{"formula": "RhNi2Mg3", "sg": "P4/mmm", "xc": "TM", "atomic volume [Å^3/atom]": 13.9}
{"formula": "HgSc2Se4", "sg": "P-42m", "xc": "LDA", "hole effective mass (harmonic mean over directions) [m_e]": 1.176, "G_Hill [GPa]": 8.56, "Hill-averaged Young's modulus [GPa]": 23.43, "elastic stiffness constant C11 [GPa]": 36.46, "elastic stiffness constant C12 [GPa]": 28.20}
{"formula": "ordered MoSi0.5Ge0.5", "sg": "Amm2", "xc": "PBEsol", "mean density of states in a window of roughly ±0.2 eV centred on E_F [states/eV per atom]": 0.540, "G_Hill [GPa]": 101.3, "Hill-averaged Young's modulus [GPa]": 261.6, "polarization-averaged intraband plasma energy [eV]": 3.579, "ρ_0λ averaged over transport directions [10⁻¹⁶ Ω m²]": 15.86, "ν_VRH": 0.292}
{"formula": "ZnHgAl", "sg": "P4/nmm", "xc": "r2SCAN", "remark": "doubtful", "mean density of states in a window of roughly ±0.4 eV centred on E_F [states/eV per atom]": 0.285}
{"formula": "MoZr3", "sg": "Cmmm", "xc": "MS-PBEl", "mean density of states in a window of roughly ±0.2 eV centred on E_F [states/eV per atom]": 1.228}
{"formula": "hexagonal MnPtGa", "sg": "P63/mmc", "xc": "optB88-vdW", "mean density of states in a window of roughly ±0.2 eV centred on E_F [states/eV per atom]": 0.616, "spin polarisation of the electronic states near the Fermi level [%]": -31.89, "largest local spin magnetic moment μ_spin [μB]": 3.384}
{"formula": "TiGeO4", "sg": "I-4m2", "case": "+1.2% biaxial strain in the (001) plane", "xc": "PBEsol", "remark": "without LO-TO splitting", "highest Γ-point phonon frequency [cm⁻¹]": 712}
{"formula": "Sc3As2S", "sg": "Immm", "case": "at 20 GPa", "xc": "PET-MAD-S 1.6 (machine-learned potential)", "atomic volume [Å^3/atom]": 16.5}